Calculated properties

When a surface Al atom (bonded to 5 O; 0.7 Å below the adsorbate-free surface's top heavy atom) beside intact adsorbed MgCp2 on pristine (0001) facet of α-phase Al2O3 (adsorption density 0.73 nm⁻²) is calculated with r²SCAN ΔSCF on r²SCAN+rVV10 geometries (remark: its lab check passed, but had no case like this; partly dissociated, with a bond stretched by over 18%; its calibration, in a metal, may not carry over), the Al 2p3/2 core-level binding energy (CLBE, from the surface's pre-adsorption vacuum level, aligned to one measured peak) is 78.52 eV. We ran ωB97M-V//ωB97X-D3(BJ) on gaseous HfCp⁺ (cation of: (cyclopentadienyl)hafnium) (remark: a ground state's spin is unsure; spin-contaminated) and found that its 2S+1 (ground state) is 1. When the gas-phase dissociative ionization e⁻ + TaF5(PH3) → TaF5⁺ + PH3 + 2 e⁻ is calculated with r²SCAN-D4//ωB97X-D3(BJ) (remark: not checked against measurements), the 0 K thermochemical limit for the reaction is 13.88 eV. We ran r²SCAN+rVV10 on the reaction MoOCl4 → MoOCl3* + Cl* on model native oxide of Mo: a-MoO3, 4.1 OH nm⁻² (slab cell with a surface area of 1.46 nm²) (remark: not checked against measurements; one patch of a glass that a learned potential made) and found that its reaction energy from the separated reactants to the adsorbed products is -1.01 eV.